{"compound": "germanium containing 10^20.7 gallium atoms per cm³, grown in a 10^−2.5 bar hydrogen atmosphere at 700 °C and then heat-treated at 400 °C", "method": "VASP (PBEsol)", "log₁₀ of the hole density in cm⁻³": 20.70, "acceptor level above the valence band maximum [eV]": 0.00790, "common logarithm of the solubility per cubic centimeter": 20.83}
{"compound": "hexagonal 4H-SiC with Al at a doping level of 10^19.2 cm⁻³ (growth conditions: 1600 °C, anion share 1)", "method": "HSE06 defect energies with PBEsol corrections in mass action", "log₁₀ of the hole density in cm⁻³": 18.01, "log10 of the compensating charge concentration in cm⁻³": 14.95, "common logarithm of the solubility per cubic centimeter": 19.47, "supersaturation of the dopant [eV]": -0.184}
{"compound": "GaSe containing 10^17.4 Cd atoms/cm³, grown at 900 °C and anion richness 0.9 (0 = anion-poor, 1 = anion-rich)", "method": "Our DFT code (r2SCAN)", "log₁₀ of the hole density in cm⁻³": 17.03, "common logarithm of the solubility per cubic centimeter": 18.19, "supersaturation of the dopant [eV]": -0.263}
{"compound": "ZnTe containing 10^18.3 Li atoms/cm³, grown at 925 °C and anion richness 1 (0 = anion-poor, 1 = anion-rich)", "method": "VASP (PBEsol with hybrid band edges)", "log₁₀ of the hole density in cm⁻³": 18.11, "common logarithm of the solubility per cubic centimeter": 20.95, "supersaturation of the dopant [eV]": -0.571}
{"compound": "SnSe, doped with 10^19 cm⁻³ Na, grown at 450 °C with anion share 1", "method": "Our DFT code (r2SCAN)", "log₁₀ of the hole density in cm⁻³": 19.89, "acceptor level above the valence band maximum [eV]": 0.00104, "log10 of the compensating charge concentration in cm⁻³": 13.17, "supersaturation of the dopant [eV]": -0.281}
{"compound": "WS2 containing 10^18.5 Nb atoms/cm³, grown at 650 °C and anion richness 0.3 (0 = anion-poor, 1 = anion-rich)", "method": "VASP (PBEsol)", "log₁₀ of the hole density in cm⁻³": 17.94, "acceptor level above the valence band maximum [eV]": 0.110, "common logarithm of the solubility per cubic centimeter": 20.22, "supersaturation of the dopant [eV]": -0.699}
{"compound": "GaAs co-doped with 10^16.5 cm⁻³ Mg and 10^15 cm⁻³ O and grown at 800 °C with an anion share of 0.05", "method": "Our DFT code (r2SCAN)", "log₁₀ of the hole density in cm⁻³": 17.16, "log10 of the compensating charge concentration in cm⁻³": 14.09, "supersaturation of the dopant [eV]": 0.904}
{"compound": "CuI, doped with 10^16 cm⁻³ Zn, grown at 350 °C with anion share 0.65", "method": "VASP (PBEsol with hybrid band edges)", "log₁₀ of the hole density in cm⁻³": 19.00}
{"compound": "niobium-doped WSe2 with a dopant concentration of 10^20.52 cm⁻³, annealed at 1050 °C after growth at 1075 °C, an anion share of 0.65 and a hydrogen partial pressure of 10^−1 bar", "method": "VASP (PBEsol with hybrid band edges)", "log₁₀ of the hole density in cm⁻³": 20.52, "acceptor level above the valence band maximum [eV]": 0.139, "common logarithm of the solubility per cubic centimeter": 20.87, "supersaturation of the dopant [eV]": -0.209}
{"compound": "InAs incorporating 47% GaAs and 10^16.1 zinc atoms per cm³, grown at 500 °C with anion share 0.2 under a hydrogen pressure of 10^−1 bar and subsequently heat-treated at 400 °C", "method": "VASP (PBEsol with hybrid band edges)", "log₁₀ of the hole density in cm⁻³": 16.10, "acceptor level above the valence band maximum [eV]": 0.0190, "common logarithm of the solubility per cubic centimeter": 18.79, "supersaturation of the dopant [eV]": -0.703}
{"compound": "Si grown at 1100 °C and doped with Ga to 10^19.8 cm⁻³", "method": "HSE (25% exact exchange in Si, 33% in Ge) defect energies with mass action", "log₁₀ of the hole density in cm⁻³": 19.80, "log10 of the compensating charge concentration in cm⁻³": 13.64, "supersaturation of the dopant [eV]": -0.0542}
{"compound": "SnS containing 10^17 Li atoms/cm³, grown at 700 °C and anion richness 1 (0 = anion-poor, 1 = anion-rich)", "method": "VASP (PBEsol with hybrid band edges)", "log₁₀ of the hole density in cm⁻³": 19.87, "log10 of the compensating charge concentration in cm⁻³": 14.64}
{"compound": "480 °C-grown InAs + 47% GaAs alloy (anion share 0.4, Be dopant at 10^19.3 atoms/cm³)", "method": "Our DFT code (r2SCAN)", "log₁₀ of the hole density in cm⁻³": 19.30, "acceptor level above the valence band maximum [eV]": 0.0173, "log10 of the compensating charge concentration in cm⁻³": 12.95, "supersaturation of the dopant [eV]": -0.0288}
{"compound": "crystal of CuGaSe2 grown at anion share 1, copper share 1 and a temperature of 600 °C, with sodium doping of 10^18.5 per cm³", "method": "VASP (PBEsol with hybrid band edges)", "log₁₀ of the hole density in cm⁻³": 17.70, "log10 of the compensating charge concentration in cm⁻³": 19.79, "supersaturation of the dopant [eV]": -0.0766}
{"compound": "BAs containing 10^19 Be atoms/cm³, grown at 900 °C and anion richness 0.5 (0 = anion-poor, 1 = anion-rich)", "method": "VASP (PBEsol)", "log₁₀ of the hole density in cm⁻³": 19.00, "acceptor level above the valence band maximum [eV]": 0.0454, "common logarithm of the solubility per cubic centimeter": 19.87, "supersaturation of the dopant [eV]": -0.384}
{"compound": "GaSb, doped with 10^16.5 cm⁻³ Zn, grown at 700 °C with anion share 0.05", "method": "VASP (PBEsol)", "log₁₀ of the hole density in cm⁻³": 19.73, "log10 of the compensating charge concentration in cm⁻³": 15.83, "common logarithm of the solubility per cubic centimeter": 20.57, "supersaturation of the dopant [eV]": -1.07}
{"compound": "solid solution of 10% Si in Ge grown at 900 °C and containing 10^20.45 Ga dopant atoms per cm³", "method": "VASP (PBEsol with hybrid band edges)", "log₁₀ of the hole density in cm⁻³": 20.45, "acceptor level above the valence band maximum [eV]": 0.0117}
{"compound": "GaAs containing 10^19 Zn atoms/cm³, grown at 900 °C and anion richness 0.66 (0 = anion-poor, 1 = anion-rich)", "method": "Our DFT code (r2SCAN)", "log₁₀ of the hole density in cm⁻³": 19.00, "supersaturation of the dopant [eV]": -0.935}
{"compound": "Cu2O containing 10^15 N atoms/cm³, grown at 900 °C and anion richness 0 (0 = anion-poor, 1 = anion-rich)", "method": "VASP (PBEsol with hybrid band edges)", "log₁₀ of the hole density in cm⁻³": 16.42, "log10 of the compensating charge concentration in cm⁻³": 18.88}
{"compound": "GaP containing 10^19 Zn atoms/cm³, grown at 1000 °C and anion richness 0.8 (0 = anion-poor, 1 = anion-rich)", "method": "VASP (PBEsol)", "log₁₀ of the hole density in cm⁻³": 19.00, "common logarithm of the solubility per cubic centimeter": 20.21, "supersaturation of the dopant [eV]": -0.614}
{"compound": "beryllium-doped GaAs with a dopant concentration of 10^17.2 cm⁻³, annealed at 450 °C after growth at 575 °C, an anion share of 0.5 and a hydrogen partial pressure of 10^−1 bar", "method": "VASP (PBEsol with hybrid band edges)", "log₁₀ of the hole density in cm⁻³": 17.17, "log10 of the compensating charge concentration in cm⁻³": 12.04, "supersaturation of the dopant [eV]": -0.778}
{"compound": "Si grown at 750 °C and doped with B to 10^17.9 cm⁻³", "method": "VASP (PBEsol)", "log₁₀ of the hole density in cm⁻³": 17.86, "acceptor level above the valence band maximum [eV]": 0.0263, "common logarithm of the solubility per cubic centimeter": 19.32, "supersaturation of the dopant [eV]": -0.362}
{"compound": "CuInSe2, doped with 10^15.7 cm⁻³ P, grown at 450 °C with anion share 0.8 and copper share 0.5", "method": "VASP (PBEsol with hybrid band edges)", "log₁₀ of the hole density in cm⁻³": 16.09, "acceptor level above the valence band maximum [eV]": 0.0457, "log10 of the compensating charge concentration in cm⁻³": 19.39, "supersaturation of the dopant [eV]": 0.199}
{"compound": "CdTe, doped with 10^18.5 cm⁻³ Cu, grown at 700 °C with anion share 1", "method": "VASP (PBEsol with hybrid band edges)", "log₁₀ of the hole density in cm⁻³": 17.38, "acceptor level above the valence band maximum [eV]": 0.143, "common logarithm of the solubility per cubic centimeter": 18.90, "supersaturation of the dopant [eV]": -0.0896}
{"compound": "CuGaO2, doped with 10^20.55 cm⁻³ Mg, grown at 500 °C with anion share 0.7 and copper share 1", "method": "Our DFT code (r2SCAN)", "log₁₀ of the hole density in cm⁻³": 18.92}
{"compound": "MoS2 incorporating 30% WS2 and 10^20.7 tantalum atoms per cm³, grown at 1100 °C with anion share 1 under a hydrogen pressure of 10^−4 bar and subsequently heat-treated at 675 °C", "method": "Our DFT code (r2SCAN)", "remark": "hydrogen from H2 or its compound with the anion, whichever gives it the lower chemical potential", "log₁₀ of the hole density in cm⁻³": 20.70, "acceptor level above the valence band maximum [eV]": 0.102, "supersaturation of the dopant [eV]": 0.0485}